Computed values

crystal, case, functional, remark, result
NF3 adsorbed on amorphous Si3N4 with 4.3 NH2 and 4.3 NH per nm², "non-dissociative adsorption, θ = 0.86 nm⁻²", r2SCAN+rVV10, "one small patch, and a learned potential made the glass; the surface is metastable, as it has a lower form; at best metastable, as a reacted form is lower in r2SCAN+rVV10", "surface deformation energy 0.01 eV; distortion energy of the adsorbate, E_dist,ads 0.00 eV; interaction energy of the strained adsorbate and surface in the distortion/interaction analysis -0.31 eV; non-local van der Waals contribution to the adsorption energy -0.20 eV; change in vibrational zero-point energy (ZPE) due to adsorption 0.01 eV; highest harmonic ν̃ of the adsorbate 1017 cm^-1"
TiCl4 on hydroxylated monoclinic ZrO2(001) with 7.5 bridging OH per nm², "non-dissociative adsorption, θ = 0.93 nm⁻²", r2SCAN+rVV10, "at best metastable, as a reacted form is lower in r2SCAN+rVV10", "surface deformation energy 1.57 eV; distortion energy of the adsorbate, E_dist,ads 2.02 eV; interaction energy of the strained adsorbate and surface in the distortion/interaction analysis -5.75 eV; non-local van der Waals contribution to the adsorption energy -0.55 eV; change in vibrational zero-point energy (ZPE) due to adsorption 0.03 eV; highest harmonic ν̃ of the adsorbate 432 cm^-1"
InMe3 adsorbed on amorphous SiO2 with 2.1 OSiMe3 and 2.1 OH per nm², "non-dissociative adsorption, θ = 0.69 nm⁻²", r2SCAN+rVV10, "distant slab atoms move, so it may depend on the cell's size; one small patch, and a learned potential made the glass; the surface is metastable, as it has a lower form", "surface deformation energy 0.16 eV; distortion energy of the adsorbate, E_dist,ads 0.08 eV; interaction energy of the strained adsorbate and surface in the distortion/interaction analysis -1.11 eV; non-local van der Waals contribution to the adsorption energy -0.43 eV"
N2 on clean α-Al2O3(0001), "non-dissociative adsorption, θ = 0.73 nm⁻²", r2SCAN+rVV10, -, "surface deformation energy 0.07 eV; distortion energy of the adsorbate, E_dist,ads 0.00 eV; interaction energy of the strained adsorbate and surface in the distortion/interaction analysis -0.56 eV; non-local van der Waals contribution to the adsorption energy -0.09 eV; change in vibrational zero-point energy (ZPE) due to adsorption 0.05 eV; highest harmonic ν̃ of the adsorbate 2445 cm^-1"